Simulation summary

We ran RPBE//rev-vdW-DF2 on the reaction Ru(C6H6)(tmm)* → Ru(C6H6)* + tmm* on Ru(0001) precovered with 7.5 NH per nm² (1.59 nm² cell, tmm: trimethylenemethane) (remark: the layer has a lower arrangement that the search missed; the barrier may be too high, as the path starts above the reactants' lowest state; the reactant is unbound in this method, so this means little) and found that its activation barrier from the adsorbed reactant is 2.27 eV.

We ran rev-vdW-DF2 on H<sub>2</sub>O* dissociation to OH* + H* on I/Mo(110) with 6.2 I atoms/nm² (in-plane cell area 1.12 nm²) (remark: this method missed its lab check on clean surfaces' barriers) and found that its activation barrier from the adsorbed reactant is 0.62 eV, its reverse activation barrier from the separately adsorbed products is 1.73 eV and its energy of the transition state less that on the clean surface, both relative to the gas is 0.43 eV.

We ran rev-vdW-DF2 on the reaction Co(iPr-amd)2* → Co(CH3CH(CH2)NC(CH3)NCH(CH3)CH3)(iPr-amd)* + H* on Co/Si-terminated CoSi(100) precovered with 5.1 Cl per nm² (1.56 nm² cell, iPr-amd: N,N'-diisopropylacetamidinate) (remark: this method missed its lab check on clean surfaces' barriers; includes a transfer of charge that depends on the cell, and is probably overstated; the surface itself rearranges; the layer rearranges into a higher form than its reference, and a lower one may exist) and found that its activation barrier from the adsorbed reactant is 1.34 eV.

We ran r²SCAN+rVV10//rev-vdW-DF2 on the reaction Hf(NH3)CpCl* → Hf(NH2)CpCl* + H* on Hf/N-terminated HfN(100) (remark: the same calculation in rev-vdW-DF2 missed its lab check; the barrier may be too low, as DFT didn't follow the whole path) and found that its activation barrier from the adsorbed reactant is 0.67 eV.

We ran optB88-vdW//rev-vdW-DF2 on cyclo[CCCHCH(O)CH]_ad → CHCCCHCHO_ad on the (100) surface of Rh (remark: the same calculation in rev-vdW-DF2 missed its lab check) and found that its activation barrier from the adsorbed reactant is 1.11 eV.

When the reaction Ni(EtCp)2* → Ni(EtCp)* + (EtCp)* on Al/Ni-terminated NiAl(110) precovered with 12.2 Al per nm² (in-plane cell area 1.64 nm²) is calculated with RPBE//rev-vdW-DF2 (remark: DFT didn't follow the whole path), the activation barrier from the adsorbed reactant is 0.99 eV and the energy of the transition state relative to the gas-phase reactant is 0.89 eV.

We ran optB88-vdW//rev-vdW-DF2 on the reaction SiHCl3* → SiHCl2* + Cl* on Si-terminated CoSi2(111) precovered with 16.1 Si per nm² (1.12 nm² cell) (remark: the same calculation in rev-vdW-DF2 missed its lab check on clean surfaces' barriers) and found that its activation barrier from the adsorbed reactant is 0.64 eV, its reverse activation barrier from the separately adsorbed products is 1.48 eV and its energy of the transition state relative to the gas-phase reactant is 0.17 eV.

We ran r²SCAN+rVV10//rev-vdW-DF2 on formation of cyclo[CCCHCH(O)CHCH]* and H* from cyclo[CCHCHCH(O)CHCH]* on the Ir(100) facet (remark: the same calculation in rev-vdW-DF2 missed its lab check) and found that its activation barrier from the adsorbed reactant is 0.61 eV.

When Cl loss from adsorbed NiCl<sub>2</sub> to give NiCl* and Cl* on the Ni/Si termination of NiSi(111) after preadsorption of 5.2 I atoms nm⁻² (in-plane cell area 1.16 nm²) is calculated with r²SCAN+rVV10//rev-vdW-DF2 (remark: the same calculation in rev-vdW-DF2 missed its lab check on clean surfaces' barriers; the layer rearranges into a higher form than its reference, and a lower one may exist; it may split as it lands; the barrier may be too high, as the path starts above the reactants' lowest state; the saddle has no imaginary mode on a rigid slab; the saddle is mainly another motion than the bond's breaking), the activation barrier from the adsorbed reactant is 0.47 eV.

We ran r²SCAN+rVV10//rev-vdW-DF2 on the reaction Al(Me-amd)(C2H5)* → Al(Me-amd)* + C2H5* on Al/Cu-terminated θ-CuAl2(101) (Me-amd: N,N'-dimethylacetamidinate) (remark: the same calculation in rev-vdW-DF2 missed its lab check) and found that its activation barrier from the adsorbed reactant is 0.61 eV.

When the reaction Ru(cyclo[CCHCHCHCHCH])(chd)* → Ru(chd)* + cyclo[CCHCHCHCHCH]* on Al/Ru-terminated RuAl(110) (chd: 1,3-cyclohexadiene) is calculated with rev-vdW-DF2 (remark: this method missed its lab check; an adsorbate's ring lies on the surface, and has nearly left its metal), the activation barrier from the adsorbed reactant is 1.30 eV.

When the reaction Al(iPr-amd)I* → AlI* + iPr-amd* on Al/Cu-terminated η2-CuAl(001) (axes b < c < a) (iPr-amd: N,N'-diisopropylacetamidinate) is calculated with rev-vdW-DF2 (remark: this method missed its lab check), the activation barrier from the adsorbed reactant is 1.14 eV.

We ran rev-vdW-DF2 on Al–CH<sub>3</sub>CH(CH<sub>2</sub>)CH<sub>3</sub> bond scission in Al(CH<sub>3</sub>CH(CH<sub>2</sub>)CH<sub>3</sub>)2* giving Al(CH<sub>3</sub>CH(CH<sub>2</sub>)CH<sub>3</sub>)* + CH<sub>3</sub>CH(CH<sub>2</sub>)CH<sub>3</sub>* on Al-terminated Ni<sub>2</sub>Al<sub>3</sub>(10-11) (remark: this method missed its lab check; the saddle has no imaginary mode on a rigid slab) and found that its activation barrier from the adsorbed reactant is 0.12 eV.

When Mo(NH<sub>2</sub>)(HI)I<sub>3</sub>* dissociation to Mo(NH<sub>2</sub>)I<sub>3</sub>* + HI* on β-Mo<sub>2</sub>N(001) (Mo/N termination) is calculated with optB88-vdW//rev-vdW-DF2 (remark: the same calculation in rev-vdW-DF2 missed its lab check; the program warned about an electronic state; only an estimate, as no saddle converged), the activation barrier from the adsorbed reactant is 0.19 eV.

When the reaction MoH2(Cp)* → MoH2* + (Cp)* on Mo/Si-terminated tetragonal MoSi2(110) is calculated with r²SCAN+rVV10//rev-vdW-DF2 (remark: the same calculation in rev-vdW-DF2 missed its lab check), the activation barrier from the adsorbed reactant is 2.13 eV.